DFT results

Calculations on Ti2Mo6Al (C2/m) with EAM (force field) yield a lowest zone-center optical phonon frequency (negative if imaginary) of 139.1 1/cm.

With PET-OMat-S (machine-learned potential), we obtain for Y₃BiTe₂ (C2/m) a lowest zone-center optical phonon frequency (negative if imaginary) of 31.10 1/cm.